Relaxed structures from a DFT study of these cases:
- Mo(CO)6 adsorbed on a full inhibitor layer of HCOOH (bound by HCOOH → CHO2* + ½ H2; 5.6 per nm²) on bare TiN(100)
- the reaction [CHO2]* + Mo(CO)6 → [CHO2]Mo(CO)5* + CO at a full inhibitor layer of HCOOH (bound by HCOOH → CHO2* + ½ H2; 5.6 per nm²) on bare TiN(100)
- Mo(CO)6 adsorbed on a full inhibitor layer of HCOOH (bound by HCOOH → CHO2* + ½ H2; 5.6 per nm²), less one molecule per cell, on bare TiN(100)
- the reaction [CHO2]* + Mo(CO)6 → [CHO2]Mo(CO)5* + CO at a full inhibitor layer of HCOOH (bound by HCOOH → CHO2* + ½ H2; 5.6 per nm²), less one molecule per cell, on bare TiN(100)

They can include metastable forms and reference structures, such as a clean host or a free molecule. Learned potentials proposed many of the starting structures, and made any amorphous part.

A slab (C15H9MoN80O24Ti80), relaxed in r2SCAN+rVV10 with the first 80 atoms held:
209
Lattice="13.3585 0 0 0 13.3585 0 0 0 27.5" pbc="T T F"
N 0 0 6
N 6.679 0 6
Ti 4.676 0.668 6
Ti 11.355 0.668 6
N 2.672 1.336 6
N 9.351 1.336 6
Ti 0.668 2.004 6
Ti 7.347 2.004 6
N 5.343 2.672 6
N 12.023 2.672 6
Ti 3.34 3.34 6
Ti 10.019 3.34 6
N 1.336 4.008 6
N 8.015 4.008 6
Ti 6.011 4.676 6
Ti 12.691 4.676 6
N 4.008 5.343 6
N 10.687 5.343 6
Ti 2.004 6.011 6
Ti 8.683 6.011 6
N 0 6.679 6
N 6.679 6.679 6
Ti 4.676 7.347 6
Ti 11.355 7.347 6
N 2.672 8.015 6
N 9.351 8.015 6
Ti 0.668 8.683 6
Ti 7.347 8.683 6
N 5.343 9.351 6
N 12.023 9.351 6
Ti 3.34 10.019 6
Ti 10.019 10.019 6
N 1.336 10.687 6
N 8.015 10.687 6
Ti 6.011 11.355 6
Ti 12.691 11.355 6
N 4.008 12.023 6
N 10.687 12.023 6
Ti 2.004 12.691 6
Ti 8.683 12.691 6
Ti 0 0 8.112
Ti 6.679 0 8.112
N 4.676 0.668 8.112
N 11.355 0.668 8.112
Ti 2.672 1.336 8.112
Ti 9.351 1.336 8.112
N 0.668 2.004 8.112
N 7.347 2.004 8.112
Ti 5.343 2.672 8.112
Ti 12.023 2.672 8.112
N 3.34 3.34 8.112
N 10.019 3.34 8.112
Ti 1.336 4.008 8.112
Ti 8.015 4.008 8.112
N 6.011 4.676 8.112
N 12.691 4.676 8.112
Ti 4.008 5.343 8.112
Ti 10.687 5.343 8.112
N 2.004 6.011 8.112
N 8.683 6.011 8.112
Ti 0 6.679 8.112
Ti 6.679 6.679 8.112
N 4.676 7.347 8.112
N 11.355 7.347 8.112
Ti 2.672 8.015 8.112
Ti 9.351 8.015 8.112
N 0.668 8.683 8.112
N 7.347 8.683 8.112
Ti 5.343 9.351 8.112
Ti 12.023 9.351 8.112
N 3.34 10.019 8.112
N 10.019 10.019 8.112
Ti 1.336 10.687 8.112
Ti 8.015 10.687 8.112
N 6.011 11.355 8.112
N 12.691 11.355 8.112
Ti 4.008 12.023 8.112
Ti 10.687 12.023 8.112
N 2.004 12.691 8.112
N 8.683 12.691 8.112
Ti 4.673 0.67 10.219
Ti 11.337 0.677 10.225
N 2.672 1.34 10.242
Ti 0.667 2.028 10.228
Ti 7.358 2.006 10.222
N 12.023 2.674 10.217
Ti 3.346 3.346 10.231
Ti 10.029 3.338 10.232
Ti 6.019 4.672 10.223
Ti 2.006 6.003 10.232
Ti 8.689 6.013 10.231
Ti 11.362 7.344 10.238
Ti 4.675 7.351 10.225
Ti 0.664 8.687 10.231
Ti 7.349 8.678 10.226
Ti 3.336 10.016 10.225
Ti 10.013 10.02 10.226
Ti 12.679 11.335 10.23
Ti 5.998 11.36 10.222
Ti 2.016 12.69 10.214
Ti 8.674 12.683 10.221
N 13.356 13.357 10.229
N 6.676 0.003 10.254
N 9.348 1.334 10.253
N 5.348 2.67 10.255
N 1.338 4.012 10.268
N 8.022 4.009 10.255
Ti 12.692 4.675 10.263
N 4.013 5.345 10.259
N 10.692 5.342 10.269
N 0.005 6.678 10.268
N 6.681 6.678 10.258
N 2.669 8.014 10.255
N 9.355 8.013 10.262
N 12.017 9.346 10.264
N 5.344 9.352 10.258
N 1.333 10.689 10.258
N 8.006 10.685 10.256
N 4.005 12.022 10.251
N 10.682 12.02 10.251
Ti 13.354 13.344 12.209
N 11.358 0.643 12.268
N 4.65 0.661 12.281
Ti 2.654 1.347 12.339
N 0.679 1.988 12.275
N 7.376 2.01 12.292
Ti 12.037 2.668 12.301
N 10.028 3.313 12.298
N 3.367 3.352 12.31
N 6.033 4.65 12.288
N 2.028 5.987 12.301
N 8.677 6.033 12.303
N 11.369 7.322 12.305
N 4.667 7.37 12.295
N 0.655 8.716 12.294
N 7.356 8.661 12.296
N 3.346 10.003 12.297
N 9.995 10.043 12.283
N 5.987 11.381 12.288
N 1.983 12.719 12.288
N 8.648 12.68 12.292
Ti 6.661 0.005 12.366
Ti 9.354 1.319 12.366
Ti 5.361 2.667 12.364
Ti 1.34 3.999 12.378
Ti 8.042 3.998 12.371
N 12.701 4.677 12.403
Ti 4.022 5.339 12.372
Ti 10.696 5.335 12.394
Ti 0.012 6.666 12.385
Ti 6.678 6.675 12.372
Ti 2.679 8.02 12.359
Ti 9.352 8.013 12.379
Ti 5.341 9.357 12.37
Ti 12.019 9.365 12.386
Ti 1.332 10.697 12.376
Ti 7.995 10.692 12.366
N 12.684 11.364 12.366
Ti 3.984 12.032 12.365
Ti 10.675 12.032 12.37
C 12.427 1.884 14.313
O 6.493 0.318 14.386
O 9.49 0.998 14.394
O 2.61 1.68 14.382
O 5.529 2.356 14.389
O 8.321 4.176 14.393
O 10.346 5.166 14.415
O 4.344 5.477 14.394
O 6.347 6.509 14.389
O 0.383 6.897 14.387
O 2.387 7.922 14.379
O 9.648 8.221 14.386
O 11.658 9.237 14.391
O 5.662 9.528 14.386
O 7.666 10.56 14.386
O 1.65 10.899 14.397
O 3.674 11.89 14.389
O 10.463 12.324 14.401
O 1.527 3.659 14.557
C 6.013 1.337 14.949
C 1.361 7.463 14.942
C 6.66 10.051 14.948
C 2.336 2.754 14.959
C 9.306 4.712 14.964
C 5.349 5.993 14.955
C 10.626 8.783 14.951
C 2.666 11.393 14.955
C 9.925 13.317 14.959
O 12.789 1.109 15.072
H 2.846 2.94 15.912
H 6.017 1.336 16.047
H 1.315 7.568 16.034
H 10.571 8.887 16.04
H 6.653 10.064 16.046
H 9.255 4.791 16.058
H 5.349 5.991 16.053
H 2.668 11.397 16.053
H 9.841 13.283 16.053
C 12.624 5.882 16.68
C 11.865 3.244 16.847
O 11.937 6.794 16.757
O 10.824 2.766 16.93
Mo 0.323 4.15 16.966
C 2.097 5.137 17.288
C 1.07 2.361 17.603
O 3.06 5.698 17.552
O 1.405 1.369 18.07
C 13.249 4.446 18.824
O 12.995 4.622 19.936

A slab (C14H9MoN80O23Ti80), relaxed in r2SCAN+rVV10 with the first 80 atoms held:
207
Lattice="13.3585 0 0 0 13.3585 0 0 0 27.5" pbc="T T F"
N 0 0 6
N 6.679 0 6
Ti 4.676 0.668 6
Ti 11.355 0.668 6
N 2.672 1.336 6
N 9.351 1.336 6
Ti 0.668 2.004 6
Ti 7.347 2.004 6
N 5.343 2.672 6
N 12.023 2.672 6
Ti 3.34 3.34 6
Ti 10.019 3.34 6
N 1.336 4.008 6
N 8.015 4.008 6
Ti 6.011 4.676 6
Ti 12.691 4.676 6
N 4.008 5.343 6
N 10.687 5.343 6
Ti 2.004 6.011 6
Ti 8.683 6.011 6
N 0 6.679 6
N 6.679 6.679 6
Ti 4.676 7.347 6
Ti 11.355 7.347 6
N 2.672 8.015 6
N 9.351 8.015 6
Ti 0.668 8.683 6
Ti 7.347 8.683 6
N 5.343 9.351 6
N 12.023 9.351 6
Ti 3.34 10.019 6
Ti 10.019 10.019 6
N 1.336 10.687 6
N 8.015 10.687 6
Ti 6.011 11.355 6
Ti 12.691 11.355 6
N 4.008 12.023 6
N 10.687 12.023 6
Ti 2.004 12.691 6
Ti 8.683 12.691 6
Ti 0 0 8.112
Ti 6.679 0 8.112
N 4.676 0.668 8.112
N 11.355 0.668 8.112
Ti 2.672 1.336 8.112
Ti 9.351 1.336 8.112
N 0.668 2.004 8.112
N 7.347 2.004 8.112
Ti 5.343 2.672 8.112
Ti 12.023 2.672 8.112
N 3.34 3.34 8.112
N 10.019 3.34 8.112
Ti 1.336 4.008 8.112
Ti 8.015 4.008 8.112
N 6.011 4.676 8.112
N 12.691 4.676 8.112
Ti 4.008 5.343 8.112
Ti 10.687 5.343 8.112
N 2.004 6.011 8.112
N 8.683 6.011 8.112
Ti 0 6.679 8.112
Ti 6.679 6.679 8.112
N 4.676 7.347 8.112
N 11.355 7.347 8.112
Ti 2.672 8.015 8.112
Ti 9.351 8.015 8.112
N 0.668 8.683 8.112
N 7.347 8.683 8.112
Ti 5.343 9.351 8.112
Ti 12.023 9.351 8.112
N 3.34 10.019 8.112
N 10.019 10.019 8.112
Ti 1.336 10.687 8.112
Ti 8.015 10.687 8.112
N 6.011 11.355 8.112
N 12.691 11.355 8.112
Ti 4.008 12.023 8.112
Ti 10.687 12.023 8.112
N 2.004 12.691 8.112
N 8.683 12.691 8.112
Ti 4.669 0.67 10.221
Ti 11.331 0.663 10.211
N 2.671 1.34 10.247
N 9.346 1.332 10.247
Ti 0.679 2.023 10.223
Ti 7.357 2.003 10.221
N 12.023 2.672 10.232
Ti 3.348 3.346 10.231
Ti 10.017 3.341 10.219
Ti 6.021 4.673 10.223
Ti 2.009 6.004 10.232
Ti 8.689 6.015 10.23
Ti 11.362 7.348 10.236
Ti 4.676 7.352 10.225
Ti 0.665 8.685 10.234
Ti 7.35 8.679 10.227
Ti 3.335 10.016 10.227
Ti 10.015 10.022 10.228
Ti 12.681 11.332 10.231
Ti 5.998 11.359 10.223
Ti 2.017 12.687 10.214
Ti 8.674 12.681 10.222
N 13.356 13.357 10.231
N 6.674 0.002 10.254
N 5.349 2.67 10.253
N 1.339 4.012 10.264
N 8.02 4.009 10.253
Ti 12.696 4.685 10.253
N 4.015 5.345 10.257
N 10.692 5.343 10.261
N 0.006 6.68 10.266
N 6.681 6.678 10.258
N 2.67 8.014 10.256
N 9.355 8.015 10.262
N 12.018 9.347 10.264
N 5.344 9.352 10.258
N 1.332 10.688 10.259
N 8.007 10.684 10.257
N 4.005 12.022 10.253
N 10.682 12.019 10.254
Ti 13.351 13.356 12.206
N 4.649 0.661 12.284
N 11.37 0.665 12.278
Ti 2.652 1.344 12.34
N 0.649 1.991 12.314
N 7.375 2.009 12.29
Ti 12.02 2.663 12.261
N 10.028 3.311 12.278
N 3.37 3.353 12.298
N 6.036 4.65 12.289
N 2.03 5.989 12.297
N 8.678 6.031 12.304
N 11.371 7.321 12.303
N 4.668 7.368 12.298
N 0.656 8.712 12.301
N 7.358 8.662 12.298
N 3.346 10.003 12.3
N 9.999 10.044 12.292
N 5.987 11.381 12.29
N 1.98 12.721 12.291
N 8.649 12.679 12.291
Ti 6.659 0.005 12.363
Ti 9.351 1.316 12.354
Ti 5.365 2.665 12.358
Ti 1.339 3.995 12.358
Ti 8.04 4.002 12.365
N 12.699 4.667 12.392
Ti 4.025 5.342 12.367
Ti 10.699 5.335 12.375
Ti 0.016 6.671 12.38
Ti 6.68 6.675 12.37
Ti 2.677 8.02 12.361
Ti 9.353 8.014 12.377
Ti 5.343 9.356 12.37
Ti 12.018 9.361 12.387
Ti 1.329 10.699 12.377
Ti 7.997 10.692 12.368
N 12.685 11.367 12.368
Ti 3.985 12.03 12.366
Ti 10.68 12.033 12.37
O 6.494 0.318 14.387
O 9.46 0.993 14.388
O 2.675 1.705 14.394
O 5.544 2.363 14.39
O 8.346 4.151 14.395
O 10.371 5.142 14.401
O 4.351 5.471 14.4
O 6.356 6.505 14.393
O 0.393 6.86 14.391
O 2.393 7.894 14.388
O 9.665 8.186 14.392
O 11.677 9.2 14.398
O 5.664 9.525 14.389
O 7.669 10.556 14.389
O 1.65 10.899 14.402
O 3.675 11.89 14.392
O 10.49 12.346 14.4
O 11.869 2.49 14.511
O 1.677 3.729 14.556
C 6.023 1.341 14.948
C 2.518 2.824 14.921
C 1.386 7.395 14.949
C 6.664 10.046 14.949
C 9.35 4.658 14.958
C 5.359 5.986 14.956
C 10.664 8.705 14.958
C 2.668 11.391 14.958
C 9.932 13.33 14.952
C 12.485 2.913 15.399
H 3.175 3.084 15.762
H 6.032 1.342 16.047
H 1.372 7.43 16.048
H 6.658 10.058 16.048
H 9.858 13.297 16.048
H 9.34 4.677 16.058
H 5.366 5.979 16.056
H 10.65 8.727 16.055
H 2.672 11.391 16.057
C 12.741 5.498 16.556
Mo 0.428 3.724 16.651
O 12.053 6.391 16.745
C 1.127 1.883 17.18
O 1.406 0.845 17.576
C 1.987 4.717 17.586
O 2.861 5.29 18.047
C 12.703 3.518 18.266
O 12.061 3.385 19.212
